Calculated properties

1. Sr3MgO (Pm-3m): r2SCAN+rVV10 first-step mass gain due to Mg uptake 24.1 %
2. Hf2TiN3 (I4/mmm): DFT (r2SCAN) first-step mass gain due to Mg uptake 0.9 %